{"compound": "Ba2Pt2Zn", "space_group": "I4/mmm, no. 139", "method": "r2SCAN", "⟨ε2^inter⟩ (λ = 800–2500 nm)": 5.8, "average 700–1350 nm optical absorption per particle volume for a small spherical nanoparticle in water [μm² per μm³]": 7.5, "average 400–700 nm optical absorption per particle volume for a small spherical nanoparticle in water [μm² per μm³]": 18.6}
{"compound": "NiPd4In5", "space_group": "P4/mmm, no. 123", "method": "r2SCAN", "⟨ε2^inter⟩ (λ = 800–2500 nm)": 3.5, "average 700–1350 nm optical absorption per particle volume for a small spherical nanoparticle in water [μm² per μm³]": 6.8, "average 400–700 nm optical absorption per particle volume for a small spherical nanoparticle in water [μm² per μm³]": 24.9}
{"compound": "four-layer hexagonal BaRuO3", "method": "r2SCAN", "⟨ε2^inter⟩ (λ = 800–2500 nm)": 9.5, "average 700–1350 nm optical absorption per particle volume for a small spherical nanoparticle in water [μm² per μm³]": 15.1, "average 400–700 nm optical absorption per particle volume for a small spherical nanoparticle in water [μm² per μm³]": 7.3}
{"compound": "TiRu7O16", "space_group": "Immm, no. 71", "method": "r2SCAN", "⟨ε2^inter⟩ (λ = 800–2500 nm)": 13.7, "average 700–1350 nm optical absorption per particle volume for a small spherical nanoparticle in water [μm² per μm³]": 7.5, "average 400–700 nm optical absorption per particle volume for a small spherical nanoparticle in water [μm² per μm³]": 17.6}
{"compound": "TaC", "space_group": "P6_3/mmc, no. 194", "method": "r2SCAN+rVV10", "⟨ε2^inter⟩ (λ = 800–2500 nm)": 60.2, "average 700–1350 nm optical absorption per particle volume for a small spherical nanoparticle in water [μm² per μm³]": 3.1, "average 400–700 nm optical absorption per particle volume for a small spherical nanoparticle in water [μm² per μm³]": 20.8}
{"compound": "Ni2Rh2Ir", "space_group": "C2/m, no. 12", "method": "r2SCAN+rVV10", "⟨ε2^inter⟩ (λ = 800–2500 nm)": 95.3, "average 700–1350 nm optical absorption per particle volume for a small spherical nanoparticle in water [μm² per μm³]": 1.8, "average 400–700 nm optical absorption per particle volume for a small spherical nanoparticle in water [μm² per μm³]": 7.6}
{"compound": "Hf4ZrN6", "space_group": "Cmcm, no. 63", "method": "r2SCAN", "⟨ε2^inter⟩ (λ = 800–2500 nm)": 16.5, "average 700–1350 nm optical absorption per particle volume for a small spherical nanoparticle in water [μm² per μm³]": 14.5, "average 400–700 nm optical absorption per particle volume for a small spherical nanoparticle in water [μm² per μm³]": 14.4}
{"compound": "Mg2ZrIr", "space_group": "Fm-3m", "method": "r2SCAN", "⟨ε2^inter⟩ (λ = 800–2500 nm)": 28.3, "average 700–1350 nm optical absorption per particle volume for a small spherical nanoparticle in water [μm² per μm³]": 3.0, "average 400–700 nm optical absorption per particle volume for a small spherical nanoparticle in water [μm² per μm³]": 23.8}
{"compound": "BaZr2N3", "space_group": "P-3m1", "method": "r2SCAN", "⟨ε2^inter⟩ (λ = 800–2500 nm)": 9.5, "average 700–1350 nm optical absorption per particle volume for a small spherical nanoparticle in water [μm² per μm³]": 24.4, "average 400–700 nm optical absorption per particle volume for a small spherical nanoparticle in water [μm² per μm³]": 7.8}
{"compound": "ZnAl5", "space_group": "P63/mmc", "method": "r2SCAN", "⟨ε2^inter⟩ (λ = 800–2500 nm)": 115.0, "average 700–1350 nm optical absorption per particle volume for a small spherical nanoparticle in water [μm² per μm³]": 0.8, "average 400–700 nm optical absorption per particle volume for a small spherical nanoparticle in water [μm² per μm³]": 3.0}
{"compound": "Nb3Sb", "space_group": "Pm-3n", "method": "r2SCAN", "⟨ε2^inter⟩ (λ = 800–2500 nm)": 49.9, "average 700–1350 nm optical absorption per particle volume for a small spherical nanoparticle in water [μm² per μm³]": 3.6, "average 400–700 nm optical absorption per particle volume for a small spherical nanoparticle in water [μm² per μm³]": 9.9}
{"compound": "L10 MgIn", "method": "r2SCAN", "⟨ε2^inter⟩ (λ = 800–2500 nm)": 16.4, "average 700–1350 nm optical absorption per particle volume for a small spherical nanoparticle in water [μm² per μm³]": 3.0, "average 400–700 nm optical absorption per particle volume for a small spherical nanoparticle in water [μm² per μm³]": 5.5}
{"compound": "La2ZnGaN2", "space_group": "P4mm, no. 99", "method": "r2SCAN", "⟨ε2^inter⟩ (λ = 800–2500 nm)": 10.6, "average 700–1350 nm optical absorption per particle volume for a small spherical nanoparticle in water [μm² per μm³]": 7.7, "average 400–700 nm optical absorption per particle volume for a small spherical nanoparticle in water [μm² per μm³]": 29.8}
{"compound": "Ca2Zn17", "space_group": "R-3m", "method": "r2SCAN", "⟨ε2^inter⟩ (λ = 800–2500 nm)": 57.0, "average 700–1350 nm optical absorption per particle volume for a small spherical nanoparticle in water [μm² per μm³]": 3.7, "average 400–700 nm optical absorption per particle volume for a small spherical nanoparticle in water [μm² per μm³]": 9.8}
{"compound": "Ni2RhIr2", "space_group": "Cmcm, no. 63", "method": "r2SCAN+rVV10", "⟨ε2^inter⟩ (λ = 800–2500 nm)": 89.6, "average 700–1350 nm optical absorption per particle volume for a small spherical nanoparticle in water [μm² per μm³]": 1.7, "average 400–700 nm optical absorption per particle volume for a small spherical nanoparticle in water [μm² per μm³]": 7.4}